DFT results

O_i point defect near the interface of a-Al$_{2}$O$_{3}$ on a-InGa$_{3}$Zn$_{2}$O$_{8}$, 4.4 Å into the amorphous InGa3Zn2O8 from interface 1, bonded to 1 In + 2 O at charge +2, bonded to 1 Ga + 1 In + 1 Zn at charge -2 by r²SCAN (remark: one site in one model; a metastable level in HSE06; the glass itself may hold the carrier; the defect moves or rebonds away from this site; its depth differs with its charge; the same calculation in HSE06 missed its lab check) → (0/-1) charge transition level above the a-InGa$_{3}$Zn$_{2}$O$_{8}$ VBM 0.82 eV, (-1/-2) charge transition level above the a-InGa$_{3}$Zn$_{2}$O$_{8}$ VBM 0.47 eV
nitrogen on the oxygen site near the interface of a-HfO$_{2}$ on a-InGa$_{3}$Zn$_{2}$O$_{8}$, 1.5 Å into the amorphous InGa3Zn2O8 from interface 1, at a site bonded to 2 Ga + 1 Hf by TASK (remark: one site in one model; includes a wider rearrangement of the stack; not converged with the cell's size; its depth differs with its charge; the same calculation in HSE06 missed its lab check) → (+5/+4) charge transition level above the a-InGa$_{3}$Zn$_{2}$O$_{8}$ VBM 1.40 eV